Simulation summary

- w-aluminum nitride, B_Al-Y_Al associate, charge +1, spin 1/2, about Cs symmetry, nucleus: Al with 4 N at 1.87 to 1.89 Å, 4.61 Å from the atom with the most spin, mean of 2 alike: HSE06 hybrid DFT quadrupole coupling constant CQ(²⁷Al) -1.48 MHz, quadrupole asymmetry parameter 0.45, net spin within the atom's Voronoi cell 0.004 electrons, PAW-sphere p spin population of the atom 0.002 electrons, d contribution to the site's PAW-sphere spin magnetisation 0.001 electrons